Calculated properties

Task: estimate the LAK on r2SCAN geometries result for a Ga atom (neighbours O at 1.84, 1.89, 1.95, 2.01 and 2.02 Å; nearest metal Ga at 2.81 Å; 4.15 Å from the defect) at an O vacancy (charge +1; the missing O was bonded to 2 Ga and 2 Zn; nearest metals Ga at 1.8 Å, Zn at 2.0 Å, Zn at 2.2 Å, Ga at 2.3 Å and Ga at 3.2 Å) in gallium zinc oxide (amorphous, 5 Ga per 1 Zn) (remark: not checked against measurements; a learned potential made the glass; the isotropic part lacks core polarization; this form is never the stable one in HSE06).
Answer: isotropic ⁶⁹Ga hyperfine coupling 93.0 MHz, principal ⁶⁹Ga hyperfine value (smallest in size) 89.0 MHz, principal ⁶⁹Ga hyperfine value (middle in size) 89.0 MHz and principal ⁶⁹Ga hyperfine value (largest in size) 100 MHz